Simulation summary

zinc telluride (ZnTe) (P6422, No. 181), (0001) plane strained biaxially by +1.5% | DFT-LDA | E(ε) − E(0) 3.177 meV atom⁻¹ | mean in-plane stress σ∥ (positive = tensile) 1.357 GPa
Ge3Si8C (Cm, No. 8), under uniaxial strain of -3% in the [100] direction | GFN1-xTB (tight binding) | E(ε) − E(0) 3.276 meV atom⁻¹ | uniaxial stress (tension positive) -1.565 GPa
InGaNSb (P3m1, No. 156), (0001) plane strained biaxially by -2% | MACE-MPA-0 (machine-learned potential) | E(ε) − E(0) 4.717 meV atom⁻¹ | mean in-plane stress σ∥ (positive = tensile) -1.665 GPa
SnGe3 (P-6m2, No. 187), (0001) plane strained biaxially by -2% | GGA-PBEsol | E(ε) − E(0) 9.747 meV atom⁻¹ | mean in-plane stress σ∥ (positive = tensile) -3.045 GPa
NbW2ReS8 (Pmm2), -2.4% biaxial strain in the (010) plane, other dimensions held | r2SCAN+D3(BJ) (remark: doubtful) | E(ε) − E(0) 18.44 meV atom⁻¹
Ga3AlO6 (Cm, No. 8), biaxially strained by -1.5% in the (001) plane, cell otherwise fixed | SevenNet-l3i5 (machine-learned potential) | E(ε) − E(0) 5.723 meV atom⁻¹ | mean in-plane stress σ∥ (positive = tensile) -5.932 GPa
In4Al2As5Sb (Cm, No. 8), (100) plane strained biaxially by +2% | PET-OMAD-S (machine-learned potential) | E(ε) − E(0) 7.103 meV atom⁻¹ | mean in-plane stress σ∥ (positive = tensile) 2.045 GPa
InGa2AlSb4 (R3m, No. 160), under uniaxial strain of -3% in the [0001] direction | r²SCAN | E(ε) − E(0) 8.112 meV atom⁻¹ | uniaxial stress (tension positive) -2.821 GPa
SnPtS2Se2, 2D slab, under an in-plane biaxial strain of -1.2% | PET-MAD-S 1.6 (machine-learned potential) | E(ε) − E(0) 3.530 meV atom⁻¹ | mean in-plane 2D stress (positive = tensile) -1.206 N/m
NbSnS2Se2 (P2/m, No. 10), (100) plane strained biaxially by -0.8% | DFT-LDA (remark: doubtful) | E(ε) − E(0) 0.802 meV atom⁻¹
Hg2Cd2SeSTe2 (Pmm2, No. 25), (001) plane strained biaxially by +0.5% | PET-OMat-S+D3(BJ) (machine-learned potential) | E(ε) − E(0) 0.163 meV atom⁻¹ | mean in-plane stress σ∥ (positive = tensile) 0.171 GPa
KLaSn2O6 (P4/mmm), +0.8% biaxial strain in the (001) plane | GGA-PBEsol | E(ε) − E(0) 1.522 meV atom⁻¹ | mean in-plane stress σ∥ (positive = tensile) 2.457 GPa
In2AlAs3 (I-4m2, No. 119), under uniaxial strain of -1% in the [110] direction | MACE-MPA-0 (machine-learned potential) | E(ε) − E(0) 0.328 meV atom⁻¹ | uniaxial stress (tension positive) -0.370 GPa
Sn6SSe3Te2 (C2/m), -2.4% biaxial strain in the (001) plane | GGA-PBEsol | E(ε) − E(0) 9.094 meV atom⁻¹ | mean in-plane stress σ∥ (positive = tensile) -2.238 GPa
W2MoO9 (Cmmm, No. 65), +1.5% [001] uniaxial strain, lateral dimensions fixed | GGA-PBEsol | E(ε) − E(0) 5.425 meV atom⁻¹ | uniaxial stress (tension positive) 7.947 GPa
Si3Ge2Sn (Imm2, No. 44), (001) plane strained biaxially by -2.4% | r²SCAN | E(ε) − E(0) 12.84 meV atom⁻¹ | mean in-plane stress σ∥ (positive = tensile) -3.752 GPa
Ti4Si3Ge (Pmmm, No. 47), (010) plane strained biaxially by +2% | GGA-PBEsol (remark: doubtful) | E(ε) − E(0) 7.085 meV atom⁻¹
GeSn5N8 (F-43m, No. 216), under uniaxial strain of -1.5% in the [001] direction | GGA-PBEsol | E(ε) − E(0) 1.854 meV atom⁻¹ | uniaxial stress (tension positive) -3.004 GPa
Cr3B4 (Immm, No. 71), (100) plane strained biaxially by +4.5% | PET-MAD-S 1.6 (machine-learned potential) | E(ε) − E(0) 59.83 meV atom⁻¹ | mean in-plane stress σ∥ (positive = tensile) 26.29 GPa
SnGeSi2O8 (Cmmm, No. 65), (001) plane strained biaxially by -0.8% | rigid-ion Morse (force field) | E(ε) − E(0) 1.931 meV atom⁻¹ | mean in-plane stress σ∥ (positive = tensile) -4.140 GPa
ScGaN2 (C2/m, No. 12), (001) plane strained biaxially by +1% | DFT-LDA | E(ε) − E(0) 2.575 meV atom⁻¹ | mean in-plane stress σ∥ (positive = tensile) 3.949 GPa
Al2PAs (R3m, No. 160), (0001) plane strained biaxially by -0.75% | MACE-MPA-0 (machine-learned potential) | E(ε) − E(0) 1.378 meV atom⁻¹ | mean in-plane stress σ∥ (positive = tensile) -1.350 GPa
Pb2LaNbO6 (Pmm2, No. 25), -3% [001] uniaxial strain, lateral dimensions fixed | GGA-PBE | E(ε) − E(0) 2.442 meV atom⁻¹ | uniaxial stress (tension positive) -1.453 GPa
ThSbTe (P4/nmm, No. 129), (100) plane strained biaxially by +2% | r²SCAN | E(ε) − E(0) 8.039 meV atom⁻¹ | mean in-plane stress σ∥ (positive = tensile) 1.999 GPa